tetragonal Ga₄SnSb₂Se (I4̄2m) by QSGW with the vertex → Eg (QSGW with vertex corrections) 0.73 eV, minimum direct band gap from QSGW with vertex corrections 0.73 eV
tetragonal Ag₂MgGeO₄ (I4̄) by QSGW with the vertex → Eg (QSGW with vertex corrections) 3.31 eV, minimum direct band gap from QSGW with vertex corrections 3.50 eV
orthorhombic In₂AlN₃ (Cmc2₁) by QSGW with the vertex → Eg (QSGW with vertex corrections) 2.76 eV, minimum direct band gap from QSGW with vertex corrections 2.76 eV
orthorhombic Ag₃AsSe₄ (Pmn2₁) by QSGW with the vertex → Eg (QSGW with vertex corrections) 1.17 eV, minimum direct band gap from QSGW with vertex corrections 1.17 eV
tetragonal Cd₂SnSiP₄ (I4̄) by QSGW with the vertex → Eg (QSGW with vertex corrections) 2.01 eV, minimum direct band gap from QSGW with vertex corrections 2.01 eV
wolframite indium tantalate by QSGW with the vertex → Eg (QSGW with vertex corrections) 6.54 eV, minimum direct band gap from QSGW with vertex corrections 6.74 eV
trigonal CaZn₇O₈ (P3m1) by QSGW with the vertex → Eg (QSGW with vertex corrections) 4.40 eV
wakefieldite (yttrium orthovanadate) by QSGW with the vertex → Eg (QSGW with vertex corrections) 5.65 eV, minimum direct band gap from QSGW with vertex corrections 5.65 eV [measured: band gap 3.8 eV, optical gap 4.0 eV (approximate absorption edge)]
In2TiO5 (Pnma) by QSGW with the vertex → Eg (QSGW with vertex corrections) 4.97 eV, minimum direct band gap from QSGW with vertex corrections 5.00 eV